isolated Fe adatom at the B-type step (triangular microfacet) on Ti(0001) by PBEsol (remark: the adatom is metastable, as it's lower once it enters or rearranges the surface; functionals disagree on its spin) => distance to the nearest Ti atom at the step's foot 2.08 angstrom, Hirshfeld local magnetic moment magnitude at the bottom of the step 0.00 μB